First-principles data

* Ru at the Σ5 (001) twist GB in bcc Mo, area per solute atom of 0.99 nm²: r2SCAN meta-GGA (remark: only its sign was checked against measurements) solute-induced change in the work of separation per solute atom in the Rice-Wang model, solute staying where cleavage leaves it (negative = embrittling) 0.35 eV, ΔW_sep (solute at its as-cleaved surface site) 0.06 J/m²
* Cu at the [11̄00](112̄4) STGB in hcp Ru (tilt axis [11̄00], boundary plane (112̄4)), area per solute atom of 0.65 nm²: GGA-PBEsol (remark: only its sign in r2SCAN was checked against measurements) Rice-Wang change in cleavage work per impurity atom (negative when embrittling), impurity at its minimum-energy site on either cleaved surface -1.08 eV
* Ag at the Σ13 (510)[001] symmetric tilt grain boundary in fcc Cu, area per solute atom of 0.98 nm²: GGA-PBEsol (remark: only its sign in r2SCAN was checked against measurements) solute-induced change in the work of separation per solute atom in the Rice-Wang model, solute staying where cleavage leaves it (negative = embrittling) 0.20 eV